Computed values

thermal ALD of Ru on Ru(0001) from Ru(cymene)(tmm), then O2, then CH3OH, doses: 10 Pa for 2 s then 100 Pa for 10 s then 100 Pa for 10 s, with 5 s purges, cymene: p-cymene, tmm: trimethylenemethane by a mean-field microkinetic model on optB88-vdW//rev-vdW-DF2 (worse than guessing on published processes) (remark: this model missed its lab check; the model has no sink for the precursor's carbon, so any that stays limits growth; no growth of Ru, with solid RuO2 favoured; that may be false, as this functional puts deposition too far uphill) → net Ru growth per cycle (100 °C) 0.00 atoms/nm²